| compound | space group | functional | remark | result |
|---|---|---|---|---|
| triclinic Rb2IBr8 | P-1 | DFT-HSE06 | - | sizes of the largest moments within atomic spheres (I) 0.24 μB; sizes of the largest moments within atomic spheres (Br) 0.11 μB |
| monoclinic Ta7Mo | C2/m | DFT-r2SCAN | metallic, and in good metals electrons carry most of the heat | bulk over shear modulus 2.97; longitudinal sound speed 4.36 km/s; transverse sound speed 2.10 km/s; mean sound speed 2.36 km/s; Debye temperature 270 K; minimum lattice thermal conductivity 0.70 W/(m K) |
| YZr2Ru3 | P4/mmm | DFT-r2SCAN | - | states at the Fermi level 0.31 per eV per atom |
| rhombohedral Rb4Ce3PuSe8 | R-3m | r2SCAN+rVV10 shifted to the HSE06 gap | - | computed onset above band gap 0.00 eV; onset of direct absorption at 10 per μm 4.31 eV; direct absorption at 589 nm 0.00 per μm; efficiency of an ideal solar cell 0.5 μm thick by direct absorption 5.6 % |
| Cs3AtO4 | Imm2 | r2SCAN+rVV10 | - | mean Bader charge (Cs) 0.84 e; mean Bader charge (At) 2.39 e; mean Bader charge (O) -1.23 e |
| orthorhombic MnGaAl3 | Imma | DFT-r2SCAN | - | field gradient Vzz (Mn) -1.82 ×10²¹ V/m²; field gradient's asymmetry (Mn) 0.73; quadrupole coupling size (Mn) 14.5 MHz; highest NQR line (Mn) 4.02 MHz; field gradient Vzz (Ga) -14.1 ×10²¹ V/m²; field gradient's asymmetry (Ga) 0.30 |
| triclinic SrMn2AsN2 | P-1 | DFT-r2SCAN | - | energy of formation -0.6 eV/atom |
| monoclinic Na3TbDy2O6 | C2/m | r2SCAN shifted to the HSE06 gap | 4f levels left out | onset of direct absorption at 1 per μm 5.82 eV; computed onset above band gap 0.00 eV; onset of direct absorption at 10 per μm 6.24 eV; direct absorption at 589 nm 0.00 per μm; efficiency of an ideal solar cell 0.5 μm thick by direct absorption 0.0 % |
| Cs2CaH4 | I4/mmm | DFT-r2SCAN | - | mean Bader charge (Cs) 0.77 e; mean Bader charge (Ca) 1.51 e; mean Bader charge (H) -0.76 e |
| monoclinic CsNaZn2Br6 | C2/c | r2SCAN+rVV10 | - | mean Bader basin volume (Cs) 40.4 Å³; mean Bader basin volume (Na) 9.6 Å³; mean Bader basin volume (Zn) 14.1 Å³; mean Bader basin volume (Br) 41.1 Å³ |
| rhombohedral AuSnGeAs | R3m | r2SCAN+rVV10 | - | nearest neighbours (Au–Ge) 2.45 Å; nearest neighbours (Ge–As) 2.50 Å; nearest neighbours (Au–Sn) 2.68 Å |
| monoclinic C12H10Cu2N4O8 | P21/c | r2SCAN+rVV10 | - | electron density of states mass 25 m_e; effective density of conduction states at 300 K 3.2e+21 per cm³; distance to the next conduction band of its spin 0.00 eV; hole mass 16 m_e; hole mass within layers 10 m_e; hole density of states mass 12 m_e |
| V4GaAl4 | I4/mmm | DFT-r2SCAN | - | interband ε2 (3 eV) 20; interband ε2 (5 eV) 11 |
| orthorhombic Fe2ZrO5 | Cmcm | r2SCAN+U | - | nearest neighbours (Fe–O) 1.93 Å; nearest neighbours (Zr–O) 2.02 Å |
| monoclinic CaZr(AsO4)2 | C2/m | DFT-r2SCAN | - | energy above hull 36 meV/atom; cohesive energy 5.37 eV/atom; density 4.00 g/cm³ |
| cubic Zr4Os2N | Fd-3m | DFT-r2SCAN | - | states at the Fermi level per eV per atom of its element (Zr 4d) 0.28; states at the Fermi level per eV per atom of its element (Os 5d) 0.30; states at the Fermi level per eV per atom of its element (N 2p) 0.024 |
| monoclinic KPuO4 | C2/c | DFT-r2SCAN | - | hole mass (at 2° from c) 7.1 m_e; hole mass (along b) 9.0 m_e; hole mass (at 2° from the normal to the bc plane) 28 m_e |
| Fe3NiAl4 | P4/mmm | DFT-r2SCAN | - | elastic constant (C11) 302 GPa; elastic constant (C12) 20.3 GPa; elastic constant (C13) 114 GPa; elastic constant (C33) 188 GPa; elastic constant (C44) 109 GPa; elastic constant (C66) 52.9 GPa |
| monoclinic Zr6P2O | C2/m | DFT-r2SCAN | - | electrons per atom (filled shells, Zr 4d) 3.1; band centre from the Fermi level (filled shells, Zr 4d) -2.01 eV; electrons per atom (filled shells, P 3p) 3.7; band centre from the Fermi level (filled shells, P 3p) -4.22 eV; electrons per atom (filled shells, O 2p) 4.8; band centre from the Fermi level (filled shells, O 2p) -7.08 eV |
| triclinic C15H19ClO3 | P-1 | r2SCAN+rVV10 | - | energy of formation -0.2 eV/atom |
| triclinic C14H18O10S2 | P-1 | r2SCAN+rVV10 | - | elastic constant (C24) -5.2 GPa; elastic constant (C25) -0.9 GPa; elastic constant (C26) 7.8 GPa; elastic constant (C34) -8.0 GPa; elastic constant (C35) 3.4 GPa; elastic constant (C36) 1.6 GPa |
| orthorhombic TaCrMn | Imma | DFT-r2SCAN | - | states at Fermi level with spin-orbit coupling 1.00 per eV per atom; cohesive energy with spin-orbit coupling 4.75 eV/atom |
| monoclinic C12H16CdK2N12O16 | C2/m | r2SCAN+rVV10 | - | mean Bader basin volume (K) 19.9 Å³; mean Bader basin volume (Cd) 14.6 Å³; mean Bader basin volume (C) 3.8 Å³; mean Bader basin volume (O) 17.1 Å³; mean Bader basin volume (N) 12.6 Å³; mean Bader basin volume (H) 1.9 Å³ |
| triclinic AuGeTe | P1 | r2SCAN+rVV10 | - | states at the Fermi level per eV per atom of its element (Au 5d) 0.014; states at the Fermi level per eV per atom of its element (Ge 4s) 0.012; states at the Fermi level per eV per atom of its element (Ge 4p) 0.025; states at the Fermi level per eV per atom of its element (Te 5s) 0.002; states at the Fermi level per eV per atom of its element (Te 5p) 0.038 |